Calculated properties

TiSSe, 2D slab, lattice parameters set to ReSSe values; PBEsol; density of states within about 0.2 eV of the Fermi level 0.770 states/eV per atom